First-principles data

AlNSiZr (P63mc) by DFT-LDA → calculated energy band gap 0.00 eV
Ba-Sr-Mg-Bi compound Ba2SrMg2Bi4 (C2/m) by PET-OMAD-S (machine-learned potential) → bulk elastic modulus 27 GPa
CdZr2N (R3m) by PET-OMat-S (machine-learned potential) → elastic constant C44 38.58 GPa, Poisson's ratio (Voigt–Reuss–Hill average) 0.289, polycrystalline longitudinal sound velocity 4.963 km/s, polycrystalline shear wave velocity 2.702 km/s, Debye temperature derived from elastic moduli 343.7 K
Ti-Ga compound Ti5Ga (Cmmm), +1% [001] uniaxial strain by HISS → density of electronic states g(E) within roughly 0.2 eV on either side of the Fermi level 0.858 states/eV per atom